Compound  Symmetry  Theory  Result
trigonal HfTaNbC₃  P3m1  MACE-MPA-0 (machine-learned potential)  elastic stiffness constant C44 229.1 GPa
trigonal CdHgSeTe  P3m1  PET-OMat-S (machine-learned potential)  elastic stiffness constant C44 11.44 GPa; isotropic Poisson ratio (VRH) 0.344; polycrystalline longitudinal sound velocity 2.916 km s⁻¹; isotropic aggregate VS 1.421 km s⁻¹; Debye characteristic temperature from elastic data 147.4 K
hexagonal TiMoSi₂  P6̄m2  PET-OMat-S (machine-learned potential)  elastic stiffness constant C44 145.7 GPa; isotropic Poisson ratio (VRH) 0.289; polycrystalline longitudinal sound velocity 6.905 km s⁻¹; isotropic aggregate VS 3.761 km s⁻¹; Debye characteristic temperature from elastic data 506.4 K
tetragonal ZrFePdSi₂  I4̄m2  PET-OMat-S (machine-learned potential)  elastic stiffness constant C44 76.68 GPa; isotropic Poisson ratio (VRH) 0.296; polycrystalline longitudinal sound velocity 6.246 km s⁻¹; isotropic aggregate VS 3.364 km s⁻¹; Debye characteristic temperature from elastic data 455.1 K
kesterite Ag₂ZnSiSe₄  -  MACE-MPA-0 (machine-learned potential)  elastic stiffness constant C44 14.54 GPa; isotropic Poisson ratio (VRH) 0.374; polycrystalline longitudinal sound velocity 3.595 km s⁻¹; isotropic aggregate VS 1.614 km s⁻¹; Debye characteristic temperature from elastic data 185.6 K
trigonal W₂MoO₉  P3̄m1  PET-OMAD-S (machine-learned potential)  elastic stiffness constant C44 203.4 GPa
rhombohedral Li₄Cl₃Br  R3̄m  PET-OMat-S (machine-learned potential)  elastic stiffness constant C44 17.07 GPa; isotropic Poisson ratio (VRH) 0.237; polycrystalline longitudinal sound velocity 4.694 km s⁻¹; isotropic aggregate VS 2.756 km s⁻¹; Debye characteristic temperature from elastic data 347.2 K
rhombohedral In₂GaAl₂As₅  R3m  PBEsol  elastic stiffness constant C44 29.43 GPa